Compound & Symmetry & Theory & Calculated band-gap energy [eV] \\
\hline
MgScHf & P4/nmm & HSE06 & 0.00 \\